First-principles data

Formula & Symmetry & Case & Functional & Remark & Result \\
\hline
bixbyite In2O3 & Ia-3 & Ni on In's site, charge 0, spin 1/2, on the In site with 6 O at a mean 2.18 Å, about Ci symmetry, nucleus: O with 3 In at 2.11 to 2.17 Å and 1 Ni at 2.18 Å, 2.18 Å from the atom with the most spin, mean of 2 alike & PBEsol on HSE06 geometries & - & ¹⁷O hyperfine coupling (A$_{xx}$ + A$_{yy}$ + A$_{zz}$)/3 -55.5 MHz; oxygen-17 anisotropic hyperfine constant b, defined by A∥ = a + 2b -15.5 MHz; ¹⁷O nuclear quadrupole coupling e²Qq/h 1.43 MHz; local spin population from Voronoi analysis 0.102 electrons \\
Fe in place of Ti paired with a vacancy of O at the head-to-tail 90° domain wall on (101) in tetragonal PbTiO3 & - & charge +1, defect at (0.5, 0.5, 0.5) and (0.5, 0, 0.5) of the non-polar parent's cell, one defect per 89 Å² of wall & PBEsol on r2SCAN+rVV10 geometries & not checked against measurements; the periodic cell distorts the wall's potential step; uncorrected for its images' field, which can attract the wall; a lower bound & largest overall uphill energy for the domain wall to get past the defect, easier of the two directions 0.311 eV; largest overall uphill energy for the domain wall to get past the defect, harder of the two directions 0.362 eV \\
the gas-phase dissociation ICN → CN + I & - & parent molecule: cyanogen iodide & r2SCAN-D4//ωB97X-D3(BJ) & not checked against measurements & bond dissociation energy (BDE) at 0 K 3.33 eV \\
an extra O atom in amorphous Ti35Al15N50 & - & in one cell, at the most stable site, with nearby atoms Al 1.78, Ti 1.95, Ti 2.37, Ti 2.45 Å away, without zero-point energy & DFT (r2SCAN) & not checked against measurements; a most stable site has a host atom moved to another place, and a lower one may have been missed; a learned potential made the glass & ΔE$_{sol}$ per atom from triplet O$_2$(g) at the lowest-energy site -4.77 eV \\